Simulation summary

[DFT-r2SCAN] triclinic Sc2HfZr2Co2 in P1, No. 1: ΔHf = -0.16 eV per atom
[DFT-PBEsol] cubic Au in Im-3m, No. 229, (3 1 1) face, 6.4 Å thick: workfunction = 5.21 eV [experimental value: Au (phase not stated): work function = 5.2 eV (clean surface, in situ, UPS)]
[DFT-HSE06] orthorhombic Ba8Pt5 in Amm2, No. 38, neutral barium vacancy (9-fold site), supercell of 26 atoms, under platinum-rich conditions (remark: doubtful: it includes the strain energy of another functional's geometry): formation enthalpy = 0.24 eV
[optB86b-vdW] monoclinic AlNbO4: calculated largest Eg near the Fermi energy = 3.549 eV, calculated E_LUMO − E_HOMO = 3.549 eV
[SCAN] monoclinic InGa4Al3N8 in Pm, No. 6, neutral gallium antisite on the indium site, 64-atom cell, μi = μi(pure element) (remark: doubtful: it includes the strain energy of another functional's geometry): formation enthalpy = -1.68 eV
[vdW-DF3-opt2] tetragonal Sc3CuAl2 in P4/mmm, No. 123, (1 0 1) face, 12.3 Å thick: workfunction = 3.74 eV
[DFT (LDA)] rhombohedral Au3Sb2 in R-3m, No. 166, (11-20) face, 4.0 Å thick (remark: doubtful: it includes the strain energy of another functional's geometry): surface energy γ = 0.91 J m-2
[DFT-r2SCAN] trigonal Sc3Ru2Pt in P-3m1, No. 164, neutral ruthenium antisite on the scandium site (next to 4 Pt and 4 Ru), 36-atom cell, μi = μi(pure element): formation enthalpy = 3.07 eV
[DFT-PBEsol] monoclinic Pb4Sn3S4Se3 in Cm, No. 8, sulfur-site chlorine (site 3 of 4), 1 in every 12 substituted: energy of substitution = -0.21 eV
[r²SCAN+D3(BJ)-ATM] tetragonal ScHf3Ir12 in P4/mmm, No. 123: density of states within about 0.4 eV of the Fermi energy = 0.788 states/eV per atom
[DFT-r2SCAN] CaPbSn2S4 in Imma (remark: doubtful: the gap is so narrow that the bands may be inverted): harmonic mean of the directional hole effective masses = 0.077 m_e
[rVV10] NbW4S8Se2 in Cm, sheet, 1 layer: ΔHf = -0.77 eV per atom